{"compound": "ferroelectric orthorhombic (Pca2_1) Hf0.5Zr0.5O2 with 1.56% uncompensated oxygen vacancies (per O site)", "system": "(111) film at 0% biaxial strain, one quasi-random Hf16Zr16O63 cell, uniform polarization reversal with oxygen crossing the cation planes, through Pbcm", "method": "GGA-PBEsol", "remark": "not checked against measurements", "ferroelectric switching barrier [meV per formula unit]": 146.0, "total energy change on polarization reversal with the dopant configuration frozen [meV per formula unit]": -0.1, "spontaneous polarization Ps (half the switched charge along c) [μC/cm2]": 66.1}
{"compound": "non-crystalline In-Ga oxide of metal composition In:Ga = 1:5", "system": "Ga atom (bonded to 5 O; to 4 O without the defect; 3.23 Å from the defect) at an O vacancy (charge +2; the missing O was bonded to 2 In and 2 Ga; nearest metals Ga at 1.7 Å, Ga at 2.2 Å, In at 2.5 Å, In at 2.9 Å and Ga at 3.1 Å)", "method": "r2SCAN meta-GGA", "remark": "not checked against measurements; a learned potential made the glass; includes a lasting rearrangement of the glass; without the cell's charged background, about 0.2 eV higher per unit of positive charge; with the core hole its sign may differ", "Ga 1s XPS binding energy shift (initial-state approximation) referenced to the mean of all Ga sites in the defect-free film [eV]": 0.25, "initial-state gallium 1s core-electron binding energy minus that of the same atom without the defect [eV]": -0.01}